Calculated properties

Zr3Al (Pm-3n) by WC => E_f -0.3 eV atom⁻¹
Ga4InSb5 (Imm2, no. 44) by LDA => E_f -0.1 eV atom⁻¹